Computed values

IrNiSi$_{4}$ (space group R-3m) was studied in PET-OMAD-S (machine-learned potential), where its bulk modulus equals 165 GPa.
CdPb$_{3}$Te$_{4}$ (space group Pmm2) was studied in hybrid DFT (HSE06), where its bulk modulus equals 31 GPa.
Within AM05, Na$_{2}$TlPO$_{4}$ (space group I-42m) is found to have a bulk modulus of 50 GPa.
KLaHf$_{2}$O$_{6}$ (space group P4/mmm) was studied in DFT (PBEsol), where its bulk modulus equals 176 GPa.
Li$_{2}$BaO$_{2}$ (space group P-3m1) was studied in DFT (PBEsol), where its bulk modulus equals 69 GPa.
Within PET-OMAD-S (machine-learned potential), TaNbC$_{2}$ (space group Pmmn) is found to have a bulk modulus of 290 GPa.
Within MACE-MPA-0 (machine-learned potential), Ni$_{9}$Cu$_{2}$Ag (space group C2/m) is found to have a bulk modulus of 182 GPa.
CaAgGeSi2 (space group I4mm) was studied in DFT (PBEsol), where its bulk modulus equals 78 GPa.